First-principles data

HSE06 on r²SCAN geometries predicts that an O atom (bonded to 3 In and 1 Ga at 1.95 to 2.20 Å) in amorphous InGaZnO4 (cooled at 270 K/ps) (defect-free, quenched sample 1) (remark: such values missed their lab check; a learned potential made the glass) has a ¹⁷O quadrupole coupling C_Q (eQV_zz/h) of 0.99 MHz.